[DFT-PBE] W3Mo2Ru (space group Amm2) (remark: doubtful: it includes the strain energy of another functional's geometry): energy of mixing from WMo and WRu in the Amm2 structure = 86.56 meV/atom